NaBrCl$_{4}$ (No. 140) by r²SCAN -> magnetic moment 0.00 μB/atom